| compound | symmetry | system | theory | remark | isotropic ⁶⁹Ga hyperfine coupling a [MHz] | axial ⁶⁹Ga hyperfine coupling b (A∥ = a + 2b) [MHz] |
|---|---|---|---|---|---|---|
| GaP | - | nearest-neighbor N_P–v_Ga pair, charge -1, spin 1, about C3v symmetry, nucleus: Ga with 4 P at 2.34 to 2.37 Å, 2.34 Å from the atom with the most spin, mean of 3 alike | PBEsol on HSE06 geometries | the isotropic part lacks core polarization | -13.1 | 0.89 |
| GaAs | - | nearest-neighbor Ga_As–H_i pair, charge 0, spin 1/2, about Cs symmetry, nucleus: Ga with 4 As at 2.45 to 2.47 Å, 6.22 Å from the atom with the most spin, mean of 2 alike | PBEsol on HSE06 geometries | the isotropic part lacks core polarization | 29.3 | 5.16 |
| GaN | - | nearest-neighbor As_N–Mn_Ga pair, charge +1, spin 3/2, about Cs symmetry, nucleus: Ga with 4 N at 1.92 to 1.98 Å, 2.88 Å from the atom with the most spin | HSE06 | the isotropic part lacks core polarization | 17.7 | 0.99 |
| β-gallium oxide | - | Tc substitutional on Ga, charge +3, spin 1/2, on the Ga site with 4 O at a mean 1.84 Å, about Cs symmetry, nucleus: Ga with 4 O at 1.81 to 1.97 Å, 3.16 Å from the atom with the most spin, mean of 2 alike | r²SCAN on HSE06 geometries | the isotropic part lacks core polarization; in a test radical the isotropic part was over 25% off the all-electron value | 42.9 | 4.59 |
| bixbyite In2O3 | Ia-3 | nearest-neighbor Ga_In–Mg_In pair, charge 0, spin 1/2, on the In site with 6 O at a mean 2.18 Å and the In site with 6 O at a mean 2.19 Å, about C1 symmetry, nucleus: Ga with 6 O at 2.00 to 2.15 Å, part of the defect, 2.15 Å from the atom with the most spin | r²SCAN on HSE06 geometries | a lower, rearranged state exists; the isotropic part lacks core polarization; in a test radical the isotropic part was over 25% off the all-electron value | -45.7 | -0.79 |
| alpha-Al2O3 | - | nearest-neighbor Cl_O–Ga_Al pair, charge 0, spin 1/2, about C1 symmetry, nucleus: Ga with 3 O at 1.90 to 2.03 Å and 1 Cl at 2.43 Å, part of the defect and with the most spin | r²SCAN on HSE06 geometries | this charge is never the stable one; the isotropic part lacks core polarization; in a test radical the isotropic part was over 25% off the all-electron value | 8671 | 6.39 |
| diamond cubic Si | Fd-3m | Ga on Si's site next to interstitial Cr, charge 0, spin 5/2, about C3v symmetry, nucleus: Ga with 4 Si at 2.33 to 2.47 Å and 1 Cr at 2.51 Å, part of the defect, 2.51 Å from the atom with the most spin | r²SCAN on HSE06 geometries | the isotropic part lacks core polarization; in a test radical the isotropic part was over 25% off the all-electron value | -15.7 | -1.92 |